| Compound | Space group | Theory | Remark | Result |
|---|---|---|---|---|
| film of ScAl3(100) [Pm-3m] on LiF(100) [Fm-3m] | - | r2SCAN+rVV10 | this method failed a lab check: work of separation | work of separation (WoS) 0.581 J m-2 |
| P63/mmc BN(0001) on Fd-3m C(110), fit 3 | - | r2SCAN+rVV10 | - | minimum interfacial distance 3.31 Å |
| β-Al0.25In0.25Ga1.5O3/β-Al1.25In0.25Ga0.5O3 heterojunction, strained to β-Al0.5Ga1.5O3 (010) | - | a dielectric-dependent hybrid + SOC | - | band offset CBM(β-Al1.25In0.25Ga0.5O3) − CBM(β-Al0.25In0.25Ga1.5O3) 0.775 eV; theoretical band gap of β-Al0.25In0.25Ga1.5O3 5.06 eV; theoretical band gap of β-Al1.25In0.25Ga0.5O3 6.02 eV |
| GaF3(11-20) [R-3c]/BaAl2Te4(100) [P4/nbm] heterointerface | - | r2SCAN+rVV10 with HSE06 band edges | - | band offset VBM(GaF3) − VBM(BaAl2Te4) -5.80 eV; band offset CBM(GaF3) − CBM(BaAl2Te4) -0.0500 eV |
| CdSe(000-1)/Lu interface | - | r2SCAN | - | specific interface energy γi -2.73 J m-2 |
| Mn2Fe3Si | P4/nmm | r2SCAN | - | ΔHf -0.15 eV per atom |
| Hf5AlSn3 | P63/mcm | r2SCAN | - | V/N 20.8 Å³/atom |
| film of Au(110) [Fm-3m] on PbF2(110) [Fm-3m], fit 4 | - | r2SCAN+rVV10 | - | minimum interfacial distance 2.49 Å; dipole-induced potential shift at the interface 0.773 eV |
| KI(100) [Fm-3m]/IrF3(10-11) [R-3c] heterointerface | - | r2SCAN+rVV10 with HSE06 band edges | - | band offset VBM(KI) − VBM(IrF3) -0.960 eV; band offset CBM(KI) − CBM(IrF3) 0.521 eV |
| Ca3CdZrTi3O12 | P2, no. 3 | HSEsol | - | crystallographic density Dx 4.84 g cm⁻³; energy above the convex hull of competing phases 35 meV per atom |
| film of ThIr5(0001) [P6/mmm] on AlSb(111)A [F-43m], fit 2 | - | r2SCAN+rVV10 | this method failed a lab check: work of separation | work of separation (WoS) 3.10 J m-2 |
| W7C3 | P63, no. 173 | r2SCAN | - | rigidity modulus 179 GPa; Young's modulus of elasticity 458 GPa |